Formula; Case; Functional; Remark; Energy of the heaped or upright form less the flat-lying form [eV]
6-atom rhodium cluster on oxygen-covered Ru(0001) (1/4 monolayer, hcp hollows, 2×2); unreacted with the surface; r2SCAN+rVV10; "this method missed its lab check; a larger cell may hold a lower, longer shape; rests on an intact structure that is metastable against reacting with the surface; the slab's magnetism may be an artefact"; 1.22
Mo_2 cluster supported on a MoS₂ monolayer; unreacted with the surface; rev-vdW-DF2; "the same calculation in r2SCAN+rVV10 missed its lab check; rests on an intact structure that is metastable against reacting with the surface"; 0.37
adsorbed palladium cluster of 3 atoms on clean GaN(101̄0); unreacted with the surface; PBEsol; the same calculation in r2SCAN+rVV10 missed its lab check; 1.21
Pt6 cluster on Ir(111); unreacted with the surface; RPBE; "the same calculation in r2SCAN+rVV10 missed its lab check; a larger cell may hold a lower, longer shape"; 0.95
a 5-atom Au cluster on bare tetragonal W2N(001), of the β-Mo2N type; unreacted with the surface; r2SCAN+rVV10; "this method missed its lab check; the slab's magnetism may be an artefact; the surface is metastable, as it has a lower form"; 2.26
Al6 cluster on Rh(111); unreacted with the surface; RPBE; "the same calculation in r2SCAN+rVV10 missed its lab check; a larger cell may hold a lower, longer shape"; 2.17
a 5-atom Ti cluster on bare TaC(100); unreacted with the surface; r2SCAN+rVV10; this method missed its lab check; 0.49
Pt2 cluster on Co(0001); unreacted with the surface; RPBE; the same calculation in r2SCAN+rVV10 missed its lab check; 2.31
a 4-atom Cu cluster on α-cristobalite SiO2(101) with 4.9 Si-H per nm²; unreacted with the surface; r2SCAN+rVV10; "this method missed its lab check; rests on an intact structure that is metastable against reacting with the surface"; 0.77
W_5 supported on hydroxylated α-Al₂O₃ (0001) with 15.3 bridging OH/nm²; unreacted with the surface; r2SCAN+rVV10; "this method missed its lab check; may include a change of the surface itself; rests on an intact structure that is metastable against reacting with the surface"; -4.41
adsorbed copper cluster of 4 atoms on clean ZrN(100); unreacted with the surface; r2SCAN+rVV10; "this method missed its lab check; the program warned about an electronic state; the flat form isn't level"; 0.95
a 6-atom Rh cluster on bare RuO2(110); unreacted with the surface; RPBE; "the same calculation in r2SCAN+rVV10 missed its lab check; the slab's magnetism may be an artefact"; -0.41
2-atom Ag cluster on TiN(111) terminated by a complete O layer at the positions of the next N layer; unreacted with the surface; PBEsol; "the same calculation in r2SCAN+rVV10 missed its lab check; an idealized termination"; 0.03
a 3-atom Bi cluster on Mo(110); unreacted with the surface; RPBE; the same calculation in r2SCAN+rVV10 missed its lab check; 2.77
Pt_2 cluster on the clean W-terminated WC(0001) surface; unreacted with the surface; PBEsol; the same calculation in r2SCAN+rVV10 missed its lab check; 4.05
adsorbed Co3 cluster on the basal plane of monolayer 1T-HfS₂; unreacted with the surface; r2SCAN+rVV10; "this method missed its lab check; rests on an intact structure that is metastable against reacting with the surface"; 1.12
2-atom Ag cluster on bare distorted cubic TaN(100); unreacted with the surface; PBEsol; "the same calculation in r2SCAN+rVV10 missed its lab check; a soft, vacancy-free slab, unlike the real crystal"; 0.88
Ir_2 cluster supported on a MoSe₂ monolayer; unreacted with the surface; r2SCAN+rVV10; "this method missed its lab check; rests on an intact structure that is metastable against reacting with the surface; the program warned about an electronic state; the flat form isn't level"; -0.13
a 2-atom Mo cluster on monolayer WSe2; unreacted with the surface; r2SCAN+rVV10; "this method missed its lab check; rests on an intact structure that is metastable against reacting with the surface"; 0.11
a 4-atom In cluster on Ta(110); unreacted with the surface; PBEsol; the same calculation in r2SCAN+rVV10 missed its lab check; 0.73
adsorbed iridium cluster of 2 atoms on clean AlN(101̄0); unreacted with the surface; r2SCAN+rVV10; this method missed its lab check; 1.63
supported Zn_5 cluster on bare m-HfO₂(1̄11); unreacted with the surface; rev-vdW-DF2; "the same calculation in r2SCAN+rVV10 missed its lab check; the flat form isn't level"; -0.27
cluster of 4 Cu atoms on the clean β-Si₃N₄(0001) surface; unreacted with the surface; rev-vdW-DF2; "the same calculation in r2SCAN+rVV10 missed its lab check; the surface is metastable, as it has a lower form"; 0.44
3-atom Pt cluster on CH₃-terminated Si(111), with one CH₃ per top-layer Si atom; unreacted with the surface; rev-vdW-DF2; "the same calculation in r2SCAN+rVV10 missed its lab check; may include a change of the surface itself; a lower flat form between the capping groups may have been missed; rests on an intact structure that is metastable against reacting with the surface"; -1.73